[DFT (r2SCAN)] Ni₂W (P6/mmm): bulk modulus = 275 GPa
[DFT (PBEsol)] Mg₄S₄SeTeZn₂ (Cm): volume = 23.4 Å3/atom
[PET-OMAD-S (machine-learned potential)] HfK₂MgTe₄ (I4̄2m): second-order elastic constant C44 = 7.86 GPa, Poisson's ratio (Voigt–Reuss–Hill average) = 0.277, longitudinal acoustic velocity (polycrystalline average) = 2.556 km/s, polycrystalline transverse sound velocity = 1.420 km/s, Debye temperature (elastic) = 146.4 K
[HISS] NiV₅ (Cmmm), at a pressure of 3 GPa: DOS near EF (about ±0.2 eV) = 0.742 states/eV per atom